rhombohedral Sb (space group R-3m), neutral Sb vacancy, 32-atom cell
functional: PBEsol
remark: doubtful
electronic DOS in a window of about ±0.4 eV centered on the Fermi energy: 0.329 states/eV per atom

β-GeTe(100) slab, d_slab = 18.0 Å
functional: PBEsol
specific surface energy: 0.2 J m⁻²